At the r2SCAN level, tetragonal Ca1 O3 Rh1 (space group I4/m) shows a shear modulus G of 81 GPa and a modulus of elasticity of 207 GPa.